Formula & Space group & Theory & Result & lab value \\
\hline
HfNb$_{2}$O$_{6}$ & P$\bar{3}$m1, #164 & DFT-PBEsol & ρ$_{calc}$ 8.357 g/cm3; mean distance to the closest neighbouring atom 2.123 Å; a-axis length 3.584 Å; unit-cell edge length c 8.222 Å; Nb-site bond length averaged over the 8 nearest neighbours 2.142 Å & - \\
CsTlFBr & P4mm, #99 & DFT-PBE & ρ$_{calc}$ 4.779 g/cm3; mean distance to the closest neighbouring atom 2.884 Å; a-axis length 4.539 Å; unit-cell edge length c 7.357 Å; avg. 1NN shell distance (F site) 2.501 Å & - \\
MgZnO$_{2}$ & R3m, #160 & DFT-PBEsol & ρ$_{calc}$ 4.260 g/cm3; mean distance to the closest neighbouring atom 1.969 Å & - \\
altaite (lead monotelluride) & - & DFT-PBEsol & ρ$_{calc}$ 8.322 g/cm3; mean distance to the closest neighbouring atom 3.220 Å; a-axis length 6.441 Å; Pb-site bond length averaged over the 6 nearest neighbours 3.220 Å & density = 8242 kg/m³ (cubic, 300 K), a = 6.468 Å (rocksalt, 300 K) \\